DFT results

At the DFT-r2SCAN level, Au2Al2SeTe3 (space group C2) shows a formation energy from the elements of -0.4 eV per atom.
According to DFT (LDA), Cs2LiYI6 (space group Fm-3m) (remark: doubtful: it includes the strain energy of another functional's geometry) has a formation energy from the elements of -1.8 eV per atom.
According to DFT-r2SCAN, KAcCl4 (space group Imma) has a formation energy from the elements of -2.6 eV per atom.
At the LAK level, Pb3GeO (space group Pm-3m) shows a formation energy from the elements of -0.2 eV per atom.
According to DFT-HSE06, CsAlTe2 (space group C2/c) has a formation energy from the elements of -1.0 eV per atom.
According to SOGGA, Al2B5N4P3 (space group R3m) (remark: doubtful: it includes the strain energy of another functional's geometry) has a formation energy from the elements of -0.5 eV per atom.
According to MACE-MPA-0 (machine-learned potential), V2ZrS4Te2 (space group P-3m1) (remark: doubtful: it includes the strain energy of another functional's geometry) has a formation energy from the elements of -0.9 eV per atom.
According to DFT-r2SCAN, Ba2SrCu3As3 (space group R32) (R32 order with 58% unlike pairs) has a formation energy from the elements of -0.9 eV per atom.
According to DFT-r2SCAN, Y4Pb5Ge (space group C2/m) has a formation energy from the elements of -0.6 eV per atom.
According to r2SCAN+D3(BJ), C14H14Br2N2OZn (space group P-1) (remark: doubtful: the cell isn't fully relaxed) has a formation energy from the elements of -0.2 eV per atom.
According to rev-vdW-DF2, Hf3PtS8 (space group P-3m1) has a formation energy from the elements of -1.4 eV per atom.
At the DFT-PBEsol level, Co2NiSi2 (space group P3m1) shows a formation energy from the elements of -0.2 eV per atom.
According to DFT (LDA), Y2ScAlN4 (space group Pmm2) (remark: doubtful: it includes the strain energy of another functional's geometry) has a formation energy from the elements of -2.1 eV per atom.
According to r2SCAN+SOC, LaZn2SbAs (space group P4/nmm) has a formation energy from the elements of -0.6 eV per atom.
At the DFT-HSE06 level, Bi4SiSe8 (space group F-43m) (remark: doubtful: it includes the strain energy of another functional's geometry) shows a formation energy from the elements of -0.4 eV per atom.
At the mBEEF level, IrCo3Ag (space group R3m) (remark: doubtful: it includes the strain energy of another functional's geometry) shows a formation energy from the elements of 0.2 eV per atom.
At the OFR2 level, Co2Ga3 (space group P-3m1) shows a formation energy from the elements of -0.3 eV per atom.
According to SCAN, MgYAu2 (space group Amm2) (remark: doubtful: it includes the strain energy of another functional's geometry) has a formation energy from the elements of -0.9 eV per atom.
According to DFT-PBEsol, FeRuN4 (space group P21212) has a formation energy from the elements of 0.1 eV per atom.
At the AM05 level, B5P2AsSb2 (space group P1) (P1 ordering, 56% unlike pairs) (remark: doubtful: it includes the strain energy of another functional's geometry) shows a formation energy from the elements of 0.0 eV per atom.
At the DFT-PBEsol level, Al3NiCu2 (space group P4mm) shows a formation energy from the elements of -0.3 eV per atom.
At the DFT-r2SCAN level, Au5SnAs2 (space group Immm) shows a formation energy from the elements of 0.1 eV per atom.
At the DFT-r2SCAN level, YLu2TaO7 (space group Cmcm) shows a formation energy from the elements of -3.7 eV per atom.
At the PET-OMat-S (machine-learned potential) level, ZrLiGe (space group I4/mmm) shows a formation energy from the elements of -0.6 eV per atom.